{"compound": "InNbO4", "space_group": "I4_1md", "system": "at 15 GPa", "method": "PBEsol", "enthalpy difference with respect to the Cmmm structure [meV/atom]": 23.51}
{"compound": "CoCu", "space_group": "Pm-3m", "system": "at 10 GPa", "method": "MACE-MPA-0 (machine-learned potential)", "enthalpy difference with respect to the Cmmm structure [meV/atom]": 104.0}
{"compound": "NbW", "space_group": "Pm-3m", "system": "at 12 GPa", "method": "r2SCAN+SOC", "remark": "doubtful: it includes the strain energy of another functional's geometry", "enthalpy difference with respect to the Cmmm structure [meV/atom]": 11.44}